Formula; Space group; Case; Method; Remark; Result
Ag2HgGeS4; I-42m, tetragonal; biaxial ε∥ = -2%, (001) plane; DFT (PBEsol); -; lowest optical phonon at the zone centre (negative if imaginary) 24.82 cm⁻¹
InGaPSb; P222_1, orthorhombic; -; r2SCAN0; -; calculated smallest direct gap 1.158 eV
LaRh2Zn2B; P4/mmm, tetragonal; -; r2SCAN meta-GGA; -; resistivity times mean free path, ρλ (along c) 21.45 10⁻¹⁶ Ω m²
Ga3AsSb2; P3m1, trigonal; external pressure of 8 GPa; optB86b-vdW; -; density of states within about 0.2 eV of the Fermi level 0.026 states/eV per atom
Be2Cd2ZnTe5; R3m, rhombohedral; -; PET-OMat-S+D3(BJ) (machine-learned potential); -; lowest optical phonon at the zone centre (negative if imaginary) 24.12 cm⁻¹
SrAg2In; F-43m, cubic; -; HISS; -; "density of states within about 0.2 eV of the Fermi level 0.527 states/eV per atom; elastic constant C11 40.63 GPa; elastic constant C12 41.45 GPa; elastic constant C44 -18.68 GPa"
tantalum digermanide; Fddd, orthorhombic; -; DFT (PBEsol); without LO-TO splitting; highest zone-center phonon frequency 268 cm⁻¹
GaSeBr; P2_1/m, monoclinic; -; r2SCAN+D3(BJ); -; calculated smallest direct gap 2.443 eV